Calculations on a Rh dopant on an Os site in cubic ZnOsCs2C6N6 [Fm-3m, cubic] (substituted fraction x = 1/4) with r2SCAN yield a net spin moment of the cell of 0.999 μB and a largest spin moment on one atom of 0.612 μB.

Calculations on neutral interstitial Br in tetragonal PtRb2Br2I4 [I4/mmm, tetragonal] (supercell of 36 atoms) with r2SCAN (remark: doubtful) yield a net spin moment of the cell of 1 μB and a largest spin moment on one atom of 0.396 μB.

Calculations on Re substituting for Zn in zinc-blende ZnS [F-43m] (25% Re) with PBEsol+U (remark: doubtful: the moment doesn't fit the electron count, so bands are partly filled on this k-mesh) yield a net spin moment of the cell of 0.760 μB and a largest spin moment on one atom of 0.340 μB.

Calculations on Ir substituting for Pd in Mg2PdO4 [Cmmm] (1 in 4) with r²SCAN+rVV10 yield a net spin moment of the cell of 1 μB and a largest spin moment on one atom of 0.571 μB.